Simulation summary

Crystal & Symmetry & System & Functional & Result \\
\hline
Al2 Cu2 Ni3 Rh1 & Fmm2, #42 & - & PET-OMat-S (machine-learned potential) & bulk modulus B 166 GPa \\
CoNiGeSi3 & - & (11-20) film, about 8 Å thick, with Pt for the outermost Co & r²SCAN & work function 4.83 eV \\